Simulation summary

InBi$_2$S$_4$I (space group #12), Sb$_{\mathrm{S}}$ defect (next to 1 Bi and 2 In), 1 in 24
functional: r²SCAN
total spin moment m$_s$ of the cell: 1 Bohr magnetons
maximum local spin moment: 0.205 Bohr magnetons